First-principles data

PBEsol predicts that Al$_4$PAsSb$_2$ (space group P3m1) has a bulk modulus of 63 GPa.